DFT results

Task: estimate the PET-OMat-S (machine-learned potential) result for GeMg₆SiSn [Imm2].
Answer: polycrystalline transverse sound velocity 3.350 km s⁻¹ and elastic Debye temperature θ_D 385.9 K

Q: What does MACE-MPA-0 (machine-learned potential) give for Al₃NiPd₂Y₃ [P-6]?
A: The polycrystalline transverse sound velocity is 2.408 km s⁻¹ and the elastic Debye temperature θ_D is 296.7 K.

Task: estimate the MACE-MPA-0 (machine-learned potential) result for Ni₁₂PdPt₂ [C2/m].
Answer: polycrystalline transverse sound velocity 2.855 km s⁻¹ and elastic Debye temperature θ_D 414.2 K

Task: estimate the PET-OMat-S (machine-learned potential) result for CdNi₄O₈Zn [I-4].
Answer: polycrystalline transverse sound velocity 2.815 km s⁻¹ and elastic Debye temperature θ_D 425.2 K

Q: What does SevenNet-0+D3(BJ) (machine-learned potential) give for YIn2Cu3O6 [C2/m]?
A: The polycrystalline transverse sound velocity is 1.912 km s⁻¹ and the elastic Debye temperature θ_D is 265.7 K.

Task: estimate the PET-OMat-S (machine-learned potential) result for Ag₂Bi₂CsK₃ [Pm].
Answer: polycrystalline transverse sound velocity 1.097 km s⁻¹ and elastic Debye temperature θ_D 107.2 K

Task: estimate the r2SCAN result for ordered LiBr₀.₂₅Cl₀.₇₅ [Pm-3m].
Answer: polycrystalline transverse sound velocity 3.022 km s⁻¹ and elastic Debye temperature θ_D 381.4 K

Q: What does r2SCAN give for AlRu₃Sc₄ [Im-3m]?
A: The polycrystalline transverse sound velocity is 3.127 km s⁻¹ and the elastic Debye temperature θ_D is 404.9 K.

Task: estimate the PET-OMat-S (machine-learned potential) result for Pb₃S₃Se₂Sn₂ [C2/m].
Answer: polycrystalline transverse sound velocity 1.896 km s⁻¹ and elastic Debye temperature θ_D 208.7 K

Task: estimate the PET-OMat-S (machine-learned potential) result for C₂HfN₃Nb₂Ti₂ [Imm2].
Answer: polycrystalline transverse sound velocity 4.312 km s⁻¹ and elastic Debye temperature θ_D 644.1 K

Q: What does PET-OMat-S (machine-learned potential) give for AlGe₃Hf₈ [P422]?
A: The polycrystalline transverse sound velocity is 2.634 km s⁻¹ and the elastic Debye temperature θ_D is 322.2 K.

Q: What does MACE-MPA-0 (machine-learned potential) give for Si₅Sn [P2/m]?
A: The polycrystalline transverse sound velocity is 3.450 km s⁻¹ and the elastic Debye temperature θ_D is 404.9 K.

Q: What does MACE-MPA-0 (machine-learned potential) give for MgZn4S3O2 [Imm2]?
A: The polycrystalline transverse sound velocity is 2.838 km s⁻¹ and the elastic Debye temperature θ_D is 368.7 K.

Task: estimate the PBEsol result for GeSSeSn [Pmc2₁].
Answer: polycrystalline transverse sound velocity 2.122 km s⁻¹ and elastic Debye temperature θ_D 247.5 K

Q: What does MACE-MPA-0 (machine-learned potential) give for AlCu₁₂NiTi₂ [Fmm2]?
A: The polycrystalline transverse sound velocity is 2.468 km s⁻¹ and the elastic Debye temperature θ_D is 355.1 K.

Task: estimate the Stillinger-Weber (force field) result for Cd6TeSSe4 [Cm].
Answer: polycrystalline transverse sound velocity 2.299 km s⁻¹ and elastic Debye temperature θ_D 250.1 K